DFT results

* m-ZrO2 (-101) slab in vacuum (P21/c, 8 cation layers), each surface carrying 1 added HF per 35 Å²: r2SCAN+rVV10 (remark: not checked against measurements) surface stress along the cell's 5.23 Å edge (positive if tensile) 0.58 N/m, surface stress perpendicular to the cell's 5.23 Å edge (positive if tensile) 2.15 N/m, magnitude of the shear surface stress along the cell's 5.23 Å edge 0.01 N/m